Computed values

## La2O2(CO3) (lanthanum dioxide carbonate) in Cmcm, orthorhombic
r2SCAN meta-GGA results
average QTAIM charge of La: 2.18 e
average QTAIM charge of C: 2.36 e
average QTAIM charge of O: -1.35 e

## FeCo6Ge3 in P2_1/m, monoclinic
r2SCAN meta-GGA results
average QTAIM charge of Fe: 0.39 e
average QTAIM charge of Co: -0.07 e
average QTAIM charge of Ge: 0.02 e

## SrZnGa2 in Pnma, orthorhombic
r2SCAN meta-GGA results
average QTAIM charge of Sr: 1.36 e
average QTAIM charge of Zn: -0.21 e
average QTAIM charge of Ga: -0.58 e

## La2MnFeO6 in C2/m, monoclinic
r²SCAN+U results
average QTAIM charge of La: 2.15 e
average QTAIM charge of Mn: 1.80 e
average QTAIM charge of Fe: 1.90 e
average QTAIM charge of O: -1.33 e

## Ti3MoZn2 in Cmmm, orthorhombic
r2SCAN meta-GGA results
average QTAIM charge of Ti: 1.15 e
average QTAIM charge of Mo: -1.38 e
average QTAIM charge of Zn: -1.03 e

## TlSrF5 in C2/c, monoclinic
r2SCAN meta-GGA results
average QTAIM charge of Tl: 1.97 e
average QTAIM charge of Sr: 1.75 e
average QTAIM charge of F: -0.74 e

## In2Rh3O8 in C2/m, monoclinic
r2SCAN meta-GGA results
average QTAIM charge of In: 1.96 e
average QTAIM charge of Rh: 1.46 e
average QTAIM charge of O: -1.04 e

## RbAmO2(CO3) in P6_3/mmc, hexagonal
r2SCAN meta-GGA results
average QTAIM charge of Rb: 0.90 e
average QTAIM charge of Am: 2.38 e
average QTAIM charge of C: 2.35 e
average QTAIM charge of O: -1.13 e

## Sr3RhAu in P21/c
r2SCAN meta-GGA results
average QTAIM charge of Sr: 1.21 e
average QTAIM charge of Rh: -1.95 e
average QTAIM charge of Au: -1.68 e

## Hf4FeCu in P4/mmm, tetragonal
r2SCAN meta-GGA results
average QTAIM charge of Hf: 0.63 e
average QTAIM charge of Fe: -1.34 e
average QTAIM charge of Cu: -1.18 e

## Eu4As2O in I4/mmm
r²SCAN+rVV10 results
average QTAIM charge of Eu: 1.32 e
average QTAIM charge of As: -1.91 e
average QTAIM charge of O: -1.44 e

## Bi2HgPdO6 in R3
r2SCAN meta-GGA results
average QTAIM charge of Bi: 1.94 e
average QTAIM charge of Hg: 1.04 e
average QTAIM charge of Pd: 1.45 e
average QTAIM charge of O: -1.06 e

## Cu2ZnAlSe4 in I-42m, tetragonal
r2SCAN meta-GGA results
average QTAIM charge of Cu: 0.48 e
average QTAIM charge of Zn: 0.81 e
average QTAIM charge of Al: 2.20 e
average QTAIM charge of Se: -0.99 e

## Zr4FeRh in P4/mcc, tetragonal
r2SCAN meta-GGA results
average QTAIM charge of Zr: 0.95 e
average QTAIM charge of Fe: -1.87 e
average QTAIM charge of Rh: -1.94 e

## Rb2NaLiSe2 in Ibam, orthorhombic
r²SCAN+rVV10 results
average QTAIM charge of Rb: 0.76 e
average QTAIM charge of Na: 0.81 e
average QTAIM charge of Li: 0.88 e
average QTAIM charge of Se: -1.61 e

## Rb3NpPu3S8 in R-3m, rhombohedral
r²SCAN+rVV10 results
average QTAIM charge of Rb: 0.81 e
average QTAIM charge of Np: 2.02 e
average QTAIM charge of Pu: 1.83 e
average QTAIM charge of S: -1.25 e

## Hf2FeCu3Al2 in P3m1
r2SCAN meta-GGA results
average QTAIM charge of Hf: 1.55 e
average QTAIM charge of Fe: -1.44 e
average QTAIM charge of Cu: -1.43 e
average QTAIM charge of Al: 1.31 e

## Zr4AlSnN2 in P-6m2, hexagonal
r2SCAN meta-GGA results
average QTAIM charge of Zr: 1.47 e
average QTAIM charge of Al: -0.96 e
average QTAIM charge of Sn: -1.01 e
average QTAIM charge of N: -1.95 e

## ZnTi3N2 in P63/mmc
r2SCAN meta-GGA results
average QTAIM charge of Zn: -0.95 e
average QTAIM charge of Ti: 1.56 e
average QTAIM charge of N: -1.87 e

## Hf4Fe2In5 in P2/m
r2SCAN meta-GGA results
average QTAIM charge of Hf: 1.27 e
average QTAIM charge of Fe: -1.26 e
average QTAIM charge of In: -0.51 e

## Zr5CuAl2 in Pbam
r2SCAN meta-GGA results
average QTAIM charge of Zr: 0.74 e
average QTAIM charge of Cu: -1.20 e
average QTAIM charge of Al: -1.24 e

## Ti4Rh5Al in P4/mmm, tetragonal
r2SCAN meta-GGA results
average QTAIM charge of Ti: 1.44 e
average QTAIM charge of Rh: -1.55 e
average QTAIM charge of Al: 1.98 e

## Zr3Co8Al in P3m1, trigonal
r2SCAN meta-GGA results
average QTAIM charge of Zr: 1.44 e
average QTAIM charge of Co: -0.64 e
average QTAIM charge of Al: 0.82 e

## LaMg2AgAu4 in R-3m, rhombohedral
r2SCAN meta-GGA results
average QTAIM charge of La: 1.70 e
average QTAIM charge of Mg: 1.59 e
average QTAIM charge of Ag: -0.02 e
average QTAIM charge of Au: -1.22 e

## CoMoO3(SeO3)·H2O in P-1
r²SCAN+U results
average QTAIM charge of Co: 1.51 e
average QTAIM charge of Mo: 2.83 e
average QTAIM charge of H: 0.66 e
average QTAIM charge of Se: 2.10 e
average QTAIM charge of O: -1.11 e

## CrMn2GaC in P4/mmm, tetragonal
r2SCAN meta-GGA results
average QTAIM charge of Cr: 0.77 e
average QTAIM charge of Mn: 0.70 e
average QTAIM charge of Ga: -0.44 e
average QTAIM charge of C: -1.74 e

## AuBiAs in P3m1, trigonal
r2SCAN meta-GGA results
average QTAIM charge of Au: -0.47 e
average QTAIM charge of Bi: 0.67 e
average QTAIM charge of As: -0.20 e

## La2Pd3Zn5 in Ibam, orthorhombic
r2SCAN meta-GGA results
average QTAIM charge of La: 1.59 e
average QTAIM charge of Pd: -0.98 e
average QTAIM charge of Zn: -0.04 e

## RbNp2F8 in C2/m
r²SCAN+U results
average QTAIM charge of Rb: 0.92 e
average QTAIM charge of Np: 2.65 e
average QTAIM charge of F: -0.78 e

## ScRh4ZnGa2 in P4/mmm, tetragonal
r2SCAN meta-GGA results
average QTAIM charge of Sc: 1.58 e
average QTAIM charge of Rh: -0.75 e
average QTAIM charge of Zn: 0.47 e
average QTAIM charge of Ga: 0.48 e

## Nd2US5 in Pnma, orthorhombic
r2SCAN meta-GGA results
average QTAIM charge of Nd: 1.97 e
average QTAIM charge of U: 2.14 e
average QTAIM charge of S: -1.21 e

## LaCu2Ga5 in Immm, orthorhombic
r2SCAN meta-GGA results
average QTAIM charge of La: 1.49 e
average QTAIM charge of Cu: -0.48 e
average QTAIM charge of Ga: -0.11 e